We ran CHGNet 0.3.0 (machine-learned potential) on NbPS(001) [Immm, #71] (t$_{film}$ = 12.0 Å) and found that its surface energy is 0.96 J/m2.